First-principles data

* reaction Ir(CH2CHCHCH2)(Cp)* → Ir(cyclo[CCHCHCHCH])(CH2CHCHCH2)* + H* on Ir(111) precovered with 5.6 NH per nm², in-plane cell area 1.61 nm²: r2SCAN+rVV10//rev-vdW-DF2 (remark: the same calculation in rev-vdW-DF2 missed its lab check on clean surfaces' barriers; the layer has a lower arrangement that the search missed; counts from the reactant's rearranged layer; the top may be too high, as its layer is in a higher form than the reactant's; the search may have missed a lower arrangement of the layer; it binds differently on the clean surface) ETS(covered) − ETS(clean), both relative to the gas phase 0.39 eV